Calculated properties

Formula	System	Method	Remark	Removal energy at the easiest site found, with any ligands taken from the surface [eV]
Cl-exchanged OH,H-co-terminated Si(100)-(2×1) (one OH and one H per dimer, every OH on the same side of the row) with 3.4 OH per nm² converted to Cl	removal of one surface atom as SiCl2(g), 1.18 nm² surface cell	RPBE//r2SCAN+rVV10	not checked against measurements; an upper bound	4.29
Al(110) slab, initially bare, with Cl surface coverage of 2.2 atoms per square nanometre	removal of one surface atom as AlCl(g), 0.90 nm² surface cell	r2SCAN+rVV10	not checked against measurements; an upper bound	2.59
initially clean (10$\bar{1}$0) facet of wurtzite-phase ZnO with HCl adsorbed to an areal density of 3.0 × 10¹⁴ cm⁻²	removal of one surface atom as H2O(g), 1.34 nm² surface cell	r2SCAN+rVV10	not checked against measurements; an upper bound	2.17
Cu(100) slab, initially bare, with Br surface coverage of 7.9 atoms per square nanometre	removal of one surface atom as CuBr2(g), 1.01 nm² surface cell	RPBE//r2SCAN+rVV10	not checked against measurements; an upper bound	1.43
InGaZnO$_4$ (amorphous, initially bare) after 2-for-1 substitution of Cl for O at 3.4 O sites per square nanometer	removal of one surface atom as ZnCl2(g), 1.16 nm² surface cell	HSE06//r2SCAN+rVV10	not checked against measurements; a rebuilt layer, which a real surface needn't reach; an upper bound; one patch of a glass that a learned potential made	1.80
initially bare Si0.5Ge0.5(100), with buckled dimers (p(2×2)), after adsorbing 3.3 Br per nm²	removal of one surface atom as SiBr(g), 1.23 nm² surface cell	RPBE//r2SCAN+rVV10	not checked against measurements; an upper bound; one random arrangement of the alloy	3.87